Calculated properties

pair of bare Ru(0001) and, as its reference, amorphous HfO₂ with 6.7 OH/nm², initial uptake of (cyclopentadienyl)trimethoxohafnium after the inhibitor bis(dimethylamino)dimethylsilane (100 Pa; a full layer wherever it stays), precursor at 10 Pa; transition-state theory on optB88-vdW//r2SCAN+rVV10 (no better than guessing on published processes) (remark: r2SCAN+rVV10 missed its lab check on sticking probabilities; first steps on ideal surfaces, not a film's selectivity; one patch of a glass that a learned potential made; this approach missed its lab check on selectivity; uptake on HfO2 is rough; uptake on Ru(0001) may be too high); log10 of the uptake rate on Ru(0001) over that on HfO2 (150 °C) -2.6; log10 of the uptake rate on Ru(0001) over that on HfO2 (250 °C) -1.9; log10 of the uptake rate on Ru(0001) over that on HfO2 (350 °C) -1.3